First-principles data

r2SCAN meta-GGA predicts that Zn2VGe (P4/mmm) (with the lattice vectors of HfZn2Ge) has a calculated band gap of 0.00 eV.
DFT-LDA gives cubic rhodium silicide (P2_13) a lowest optical phonon at the zone centre (negative if imaginary) of 117.1 cm⁻¹.